Computed values

| Crystal | Symmetry | System | Method | Result |
|---|---|---|---|---|
| IrPt | - | slab cut parallel to the (001) plane, approximately 8 Å thick, with Co on the outermost Ir sites | LDA | calculated electronic band gap 0.00 eV |
| LaAgF4 | P4/mmm, tetragonal | (101) surface plane, t_film = 13.2 Å | vdW-DF-cx | calculated direct gap Eg,dir 2.960 eV |
| GaAl4N2P3 | I-4m2, tetragonal | - | mBEEF | calculated direct gap Eg,dir 0.338 eV |
| SrLaAuIn | F-43m, cubic | Lu substitutional on La (Lu_La), sublattice concentration 1/8 | r2SCAN+SOC | energy of substitution 0.36 eV |